rVV10 gives TiWN in P4/nmm a ΔE_f of -1.02 eV/atom.